With rigid-ion Morse (force field), we obtain for Sr3ZrTi2O9 (space group No. 123) ((001) in-plane biaxial strain of +1.5%) an average volume per atom of 13.2 A^3/atom.